| formula | space group | system | method | remark | result |
|---|---|---|---|---|---|
| interstitial O₂ in an amorphous In–Ga–Zn oxide with atomic ratio In:Ga:Zn = 3:1:1 | - | cavity-adjacent position occupied in the 0 charge state by spin-triplet O₂, both O atoms uncoordinated by metal | HSE06 | a learned potential made the glass; not checked against measurements, and a related check on crystals missed; one site in one model; includes a lasting rearrangement of the glass | (0/-2) thermodynamic transition level below the conduction band edge 0.40 eV; (0/-1) thermodynamic transition level below the conduction band edge 0.38 eV; (-1/-2) thermodynamic transition level below the conduction band edge 0.42 eV |
| diamond cubic Si | - | (Zn_{Si}–Ga_{Si}) defect complex, 0 charge state, S = 1/2, symmetry close to Cs | DD-PBE0 on HSE06 geometries | probably depends on the cell's size | summed spin population Σρ(Ga) 0.01 electrons; summed spin population Σρ(Si) 0.91 electrons; summed spin population Σρ(Zn) 0.08 electrons |
| amorphous Si3N4 with 4.3 NH2 and 4.3 NH per nm² | - | reaction [C2H2N3]* + MoCl5 → Cl* + [C2H2N3]MoCl4 at a full inhibitor layer of 1,2,4-triazole (bound by triazole + NH2* → C2H2N3* + NH3; 3.4 per nm²), 1.16 nm² cell | optB88-vdW//r2SCAN+rVV10 | not checked against measurements; from a constrained structure, not a true saddle; its edge-sharing tetrahedra may be unusually reactive; one patch of a glass that a learned potential made; the slab has a lower form | ETS relative to the separated reactants 0.80 eV; Ea from the adsorbed state 2.37 eV |
| SiH₃Cl adsorbed on Ru(0001) precovered with 1 ML H in fcc hollows | - | non-dissociative adsorption, θ = 0.99 nm⁻² | vdW-DF2 | not checked against measurements | adsorption energy E_ads (negative = exothermic) -0.27 eV |
| a-InGaZnO₄ | - | In atom (bonded to 5 O; to 6 O without the defect; 3.70 Å from the defect) at interstitial H (charge -1; as a hydroxyl; nearest metals Ga at 2.2 Å, Zn at 2.3 Å, Ga at 2.7 Å, Ga at 2.7 Å and In at 3.0 Å) | r2SCAN | not checked against measurements; a learned potential made the glass; metals trap two of the electrons, and in HSE06 such forms are almost never as stable as charge +1; without the cell's charged background, about 0.2 eV higher per unit of positive charge; with the core hole its sign may differ | initial-state ΔBE(In 1s) vs. the In mean in the defect-free film 0.07 eV; In 1s binding energy shift without final-state effects, relative to the same atom in the absence of the defect 0.15 eV |
| CCHC(O)CCHC* → CCHC(C)O* + CHC* on Mo(110) | - | - | rev-vdW-DF2 | this method missed its lab check | ETS − EIS, with the adsorbed reactant as initial state 0.64 eV |
| gas-phase reaction Ti(NHMe)4 → TiH(NHMe)3 + HN=CH2 | - | - | transition-state theory on PBE0-D3(BJ)//ωB97M-V | not checked against measurements; the saddle lies below the separated products | log10[k∞(200 °C)/s⁻¹] -9.1; log10[k∞(300 °C)/s⁻¹] -5.3; log10[k∞(400 °C)/s⁻¹] -2.7 |
| C | Fd-3m | Mg_{C}, charge 0, spin 1, about C3v symmetry, nucleus: C with 4 C at 1.53 to 1.55 Å, 2.3 Å from the atom with the most spin, mean of 9 alike | DD-PBE0 on HSE06 geometries | - | carbon-13 contact hyperfine coupling 12.8 MHz; axial component b of the carbon-13 hyperfine tensor (A∥ = a + 2b) 2.48 MHz; Voronoi spin population of the atom 0.036 electrons |